Simulation summary

crystal & space group & case & functional & net magnetization [μB/atom] \\
\hline
orthorhombic intermetallic CoPdNi$_{4}$ & Cmmm & +2.25% (001) biaxial strain, out-of-plane dimension fixed & r²SCAN+rVV10 & 0.9 \\
tetragonal intermetallic NiInCu$_{2}$ & I-4m2 & lattice parameters set to NiAgCu$_{2}$ values & WC & 0.0 \\